Task: estimate the HSE06 ΔSCF on r2SCAN+rVV10 geometries result for a C atom (bonded to 2 H and 2 C; one of 2 alike) of intact adsorbed Ru(EtCp)2 on fluorine-terminated m-HfO2(001) with a bridging F density of 7.6 nm⁻² (0.95 nm⁻² coverage) (remark: not checked against measurements; one of several forms of this termination; the surface is metastable, as it has a lower form).
Answer: core-level C 1s binding-energy shift (relative to C bonded to 2 H and 2 C in gaseous Ru(EtCp)2) -0.10 eV

Q: What does PBEsol on HSE06 geometries give for the Zr-O pair (Zr_Si–O_i) in α-quartz SiO2 in P3221 (charge -1, spin 1/2, about C1 symmetry, nucleus: Si with 5 O at 1.66 to 1.79 Å, 1.79 Å from the atom with the most spin)?
A: The net spin on the atom (in its Voronoi cell) is -0.008 electrons.